First-principles data

1. a-Si3N4 with an areal density of 4.3 per nm² for NH2 and 4.3 per nm² for NH, CF3C2H4SH adsorbed, 1.16 nm² supercell: r2SCAN+rVV10 (remark: not checked against measurements; one patch of a glass that a learned potential made; the slab has a lower form) molecular adsorption energy (negative if bound) -0.79 eV
2. disilicon dinitride oxide (Si2N2O) in Cmc21, complex of a F dopant on an O site and H at an interstitial site (F_O–H_i), charge -1, spin 1/2, about Cs symmetry, nucleus: N with 3 Si at 1.71 to 1.81 Å, 1.81 Å from the atom with the most spin, mean of 2 alike: HSE06 (remark: this charge is never the stable one) principal ¹⁴N hyperfine value (smallest in size) 4.06 MHz, principal ¹⁴N hyperfine value (middle in size) 4.20 MHz, principal ¹⁴N hyperfine value (largest in size) 7.46 MHz, core-polarization part of the isotropic ¹⁴N hyperfine coupling -0.80 MHz
3. gas-phase dissociative ionization e⁻ + RuMeCl3 → RuCl3⁺ + CH3 + 2 e⁻: CCSD(T)//ωB97X-D3(BJ) (remark: not checked against measurements; some of this molecule's thresholds have a large triples correction; a ground state's spin is unsure) thermochemical threshold energy at 0 K 11.57 eV
4. WOCl4 on Ir(111) precovered with 0.25 ML O in fcc sites, (2×2) cell, coverage 0.98 per nm², reacted: split into WOCl3 (on Ir and O) and Cl (on Ir), 1 W-Cl bond opened: r2SCAN+rVV10 (remark: not checked against measurements; other products may be lower) reactive adsorption energy from the gas (negative if exothermic) -3.01 eV
5. reaction cyclo[CCCHCHCHCH]* → CHCHCHCHCC* on Mo/N-terminated β-Mo2N(001): rev-vdW-DF2 C-C distance in the transition state (breaking bond) 2.13 Å, magnitude of the transition state's imaginary frequency (rigid slab) 341 cm-1, net Bader charge on the adsorbate in the transition state -1.40 e, zero-point correction to the forward barrier -0.10 eV
6. hydrogen-covered silicon (001)-2×1 surface with its in-plane lattice parameter changed by −3.0%, reaction PH3(g) + H* → PH2* + H2(g) (exchange with a surface group; the two bonds swap partners) at a surface Si atom, 2.22 nm² surface cell: transition-state theory on RPBE//r2SCAN+rVV10 (remark: not checked against measurements) log10 of the rate of crossing the barrier in s⁻¹ (from the gas at 1 Torr, per free site, 400 °C) -14.6, log10 of the rate of crossing the barrier in s⁻¹ (from the gas at 1 Torr, per free site, 600 °C) -10.6, log10 of the rate of crossing the barrier in s⁻¹ (from the gas at 1 Torr, per free site, 800 °C) -8.0, log10 of the rate of crossing the barrier in s⁻¹ (from the gas at 1 Torr, per free site, 1000 °C) -6.1
7. HF2⁻-induced Si–Si cleavage of Si(SiH3)2F-SiH3 in water (cluster model for Si), 3 additional explicit water molecules, 1 M etchant, associative pathway, not the lowest path found: DLPNO-CCSD(T)/CBS//B3LYP-D4 plus ωB97M-V/SMD solvation (remark: this method missed its lab check; rough, as a constrained structure stands in for a saddle) Gibbs energy barrier at 25 °C (largest rise from the reactants or any minimum reached first) 89.4 kJ/mol
8. MoO2Br2 + HCl → MoO2BrCl + HBr (gas-phase protonolysis): ωB97M-V//ωB97X-D3(BJ) (remark: this method missed its lab check on transition metals' reaction enthalpies) reaction enthalpy at 298 K 3.7 kJ/mol, Gibbs energy of reaction at 100 °C and 1 bar 0.9 kJ/mol, Gibbs energy of reaction at 200 °C and 1 bar 0.0 kJ/mol, Gibbs energy of reaction at 300 °C and 1 bar -0.9 kJ/mol, Gibbs energy of reaction at 400 °C and 1 bar -1.8 kJ/mol
9. amorphous 1:3:6 indium-gallium-zinc oxide, H atom (neighbours Ga at 1.65 Å (which has 3 O), Zn at 1.94 Å (3 O); nearest O at 2.65 and 2.81 Å) at an O vacancy holding one H (charge +1; as H on metal; the missing O was bonded to 2 Ga and 2 Zn; nearest metals Ga at 1.9 Å, Zn at 2.1 Å, Zn at 2.5 Å, Ga at 3.0 Å and Zn at 3.1 Å): LAK on r2SCAN geometries (remark: such values missed their lab check, which had only other elements; a learned potential made the glass) quadrupole coupling C_Q of ²H 0.050 MHz, field-gradient asymmetry η 0.55
10. SiF3I* -> SiF2I* + F* on PtSi(011) with Si termination, in the b < a < c setting: r2SCAN+rVV10//rev-vdW-DF2 (remark: not checked against measurements) reaction energy (each species adsorbed separately) -1.40 eV
11. bimolecular gas-phase exchange ZrF4 + AlI3 → ZrF3I + AlFI2: ωB97X-D3(BJ) reaction entropy at 298 K and 1 bar 23.3 J/(mol K), zero-point contribution to the reaction enthalpy 0.8 kJ/mol
12. pair of neutral Ti and Mn atoms in vacuum, lowest-energy electronic solution found, vs. two non-interacting atoms: scalar-relativistic ωB97M-V (remark: not checked against measurements) interaction energy (0.2 Å apart) 10295.3 eV, interaction energy (0.25 Å apart) 6358.3 eV, interaction energy (0.3 Å apart) 4075.4 eV, interaction energy (0.35 Å apart) 2727.1 eV, interaction energy (0.4 Å apart) 1907.0 eV, interaction energy (0.45 Å apart) 1387.3 eV
13. EtOH adsorbed on bare GaAs(110), not dissociated, surface concentration 0.74E14 cm-2: HSE06-D3//r2SCAN+rVV10 (remark: the same calculation in r2SCAN+rVV10 missed its lab check) adsorption energy (negative if bound) -1.08 eV
14. a-TiO2 (4.1 OH/nm²), MoO2Cl2 adsorbed on a full inhibitor layer of 3-hexyne (bound by hexyne + H* → C6H11*; 2.7 per nm²), less one molecule per cell,, 1.46 nm² supercell: r2SCAN+rVV10 (remark: not checked against measurements; includes a rearrangement of the surface; one patch of a glass that a learned potential made) molecular adsorption energy (negative if bound) -1.03 eV
15. subsurface H_i in IrSi(011) (Si termination), axes b < a < c, the most weakly bound atom of an adsorbed layer of 10.2 H atoms/nm² (8 per cell), with the others left on the surface, most stable site 2.15 to 4.3 Å deep: r2SCAN+rVV10 on rescaled rev-vdW-DF2 geometries (remark: the same calculation in rev-vdW-DF2 missed its lab check on pure metals; a whole plane shifted sideways, so it may depend on the slab's size) energy relative to H on the surface 1.50 eV
16. α-quartz SiO2 in P3221, Sc on Si's site, charge 0, spin 1/2, about C1 symmetry, nucleus: O with 2 Si at 1.60 to 1.63 Å, 2.52 Å from the atom with the most spin: PBEsol on HSE06 geometries (remark: HSE06, which gave the structure, may spread the hole too far) isotropic ¹⁷O hyperfine coupling a -1.76 MHz, axial ¹⁷O hyperfine coupling b (A∥ = a + 2b) -16.6 MHz, quadrupole coupling eQVzz/h of ¹⁷O -4.72 MHz, net spin on the atom (in its Voronoi cell) 0.100 electrons
17. Ca and Ge co-doped wurtzite AlN (25% and 25% of cation sites, respectively), 0 GPa, Al24Ca12Ge12N48 quasirandom supercell, single configuration: HSE06 (remark: this method missed its lab check) computed band gap (counting any defect levels) 2.4 eV
18. amorphous indium gallium oxide with an atomic In:Ga ratio of 3:1, O atom (bonded to 2 In and 1 Ga; 2.40 Å from the defect) at interstitial H (charge -1; as H on metal; nearest metals In at 1.8 Å, In at 2.0 Å, Ga at 2.8 Å, In at 3.0 Å and Ga at 3.1 Å): LAK on r2SCAN geometries (remark: such values missed their lab check; a learned potential made the glass; usually not the lowest form at this charge) quadrupole coupling C_Q of ¹⁷O -3.37 MHz
19. an isolated pair of neutral Zn and Au atoms, lowest electronic state found, classical scattering by the repulsive part of the potential, by centre-of-mass energy: scalar-relativistic CCSD(T) (remark: not checked against measurements) momentum-transfer cross section (at 100 eV) 4.67 Å²
20. RhCl(PF3)2 on Si-terminated RhSi(011) (MnP prototype, axes b < a < c): detailed balance with unit sticking on rev-vdW-DF2 (remark: this method missed its lab check on binding energies) log10 of the desorption rate constant in s⁻¹ (200 °C) -22.0, log10 of the desorption rate constant in s⁻¹ (300 °C) -15.1, log10 of the desorption rate constant in s⁻¹ (400 °C) -10.3
21. step in which adsorbed MoBr4 and adsorbed Si react to give adsorbed MoBr3 and adsorbed SiBr on Mo(110): harmonic transition-state theory on rev-vdW-DF2 (remark: this method missed its lab check on barriers; the barrier may be far too high, as the path may not begin at the reactant's lowest pose; only an estimate, as no saddle converged; a reactant or product has no intact minimum) log10 of the forward rate constant in s⁻¹ (200 °C, per site at unit coverages) -4.0, log10 of the forward rate constant in s⁻¹ (300 °C, per site at unit coverages) -1.1, log10 of the forward rate constant in s⁻¹ (400 °C, per site at unit coverages) 1.0
22. low-density amorphous InGaZnO4 (5.24 g/cm³), O atom (bonded to 1 In, 1 Ga and 1 Zn at 1.80 to 2.10 Å), non-defective cell, melt-quench realization 3: r2SCAN with semicore states (remark: such values missed their lab check; a learned potential made the glass) quadrupole coupling C_Q of ¹⁷O 5.54 MHz
23. w-aluminum nitride, H at an interstitial site (H_i), M_tot = 1 μ_B at q = 0, M_tot = 0 μ_B at q = -1: HISS (remark: one charge is never the lowest (negative U); this method missed its lab check) transition level above valence band (0/-1) 2.79 eV, transition level below conduction band (0/-1) 3.83 eV
24. BuSH adsorbed on bare RuAl(110), not dissociated, surface concentration 1.00E14 cm-2: rev-vdW-DF2 (remark: at best metastable, as a reacted form is lower in r2SCAN+rVV10) shortest bond from adsorbate S to surface Ru 2.32 Å
25. amorphous In-Ga-Zn oxide (In:Ga:Zn = 1:1:4), Zn atom (bonded to 3 O; to 4 O without the defect; 1.91 Å from the defect) at an O vacancy (charge 0; the missing O was bonded to 4 Zn; nearest metals Zn at 1.5 Å, Zn at 1.8 Å, Zn at 1.9 Å, Zn at 2.8 Å and Zn at 3.3 Å): LAK on r2SCAN geometries (remark: such values missed their lab check; a learned potential made the glass) quadrupole coupling C_Q of ⁶⁷Zn 17.1 MHz
26. amorphous Ga-Zn oxide (Ga:Zn = 1:2), Ga atom (bonded to 5 O; 3.85 Å from the defect) at an O vacancy holding two H (charge +2; as one H on metal and a hydroxyl; the missing O was bonded to 1 Ga and 3 Zn; nearest metals Ga at 1.9 Å, Zn at 1.9 Å, Zn at 2.1 Å, Zn at 2.8 Å and Zn at 3.3 Å): r2SCAN (remark: such values missed their lab check; a learned potential made the glass) quadrupole coupling C_Q of ⁷¹Ga -11.1 MHz, field-gradient asymmetry η 0.37
27. zinc selenide (ZnSe) in F-43m, interstitial copper at a coherent (111) twin boundary, twinned by rotation, not reflection, net charge +1: HSE06 on r2SCAN geometries (remark: not checked against measurements) segregation energy (on the lowest site in the fault, negative if bound, from the side of the polar fault on which the guest's energy is lower) -0.001 eV, segregation energy (on the lowest site near the fault, negative if bound, from the side of the polar fault on which the guest's energy is lower) -0.004 eV
28. one Mo adatom on the Cu(110) surface biaxially compressed by 3%: transition-state theory on PBEsol with r2SCAN+rVV10's prefactor (remark: not checked against measurements; the adatom is metastable, as it's lower once it enters or rearranges the surface; the adatom is partly embedded, or the surface buckles under it) rate per path of hopping in the second easiest direction (25 °C) 1.5e-18 s⁻¹, rate per path of hopping in the second easiest direction (100 °C) 2.2e-12 s⁻¹, rate per path of hopping in the second easiest direction (250 °C) 2.4e-05 s⁻¹, rate per path of hopping in the second easiest direction (400 °C) 0.19 s⁻¹
29. H2S on an initially clean (110) surface of GaSb, not dissociated, surface concentration 0.63E14 cm-2: ωB97M-V//r2SCAN+rVV10 (remark: the same calculation in r2SCAN+rVV10 missed its lab check) adsorption energy (negative if bound) -0.72 eV
30. amorphous 4:2:3 indium-gallium-zinc oxide, O atom (bonded to 1 In and 3 Zn at 1.89 to 2.13 Å), non-defective cell, melt-quench realization 3: r2SCAN (remark: such values missed their lab check; a learned potential made the glass) quadrupole coupling C_Q of ¹⁷O -2.58 MHz, field-gradient asymmetry η 0.58
31. Al4NiLu in Cmcm, r2SCAN-relaxed structure, a < c < b: r2SCAN + spin-orbit coupling + Boltzmann transport with a constant mean free path (remark: the same calculation in r2SCAN missed its lab check; so anisotropic that a polycrystal's value can lie far from the mean) ordinary weak-field Hall coefficient at 295 K (negative if electron-like) (field along a) 2.75 ×10⁻¹⁰ m³/C, ordinary weak-field Hall coefficient at 295 K (negative if electron-like) (field along b) 1.95 ×10⁻¹⁰ m³/C, ordinary weak-field Hall coefficient at 295 K (negative if electron-like) (field along c) 2.00 ×10⁻¹⁰ m³/C, ordinary weak-field Hall coefficient at 295 K (negative if electron-like) (averaged over directions) 2.23 ×10⁻¹⁰ m³/C
32. clean GaN(000-1)-(2×2) with Ga adatoms, neutral Si atom on Ga's site, 1.05 nm² surface cell: r2SCAN+rVV10 (remark: the polar slab has an unscreened field; the reference has a trapped carrier, so it depends on that one's depth) Bader charge of the Si atom (in an adatom's place) 2.21 e, Bader charge of the Si atom (in the second atomic layer) 3.15 e, Bader charge of the Si atom (in the fourth atomic layer) 3.15 e, Bader charge of the Si atom (in the sixth atomic layer) 3.14 e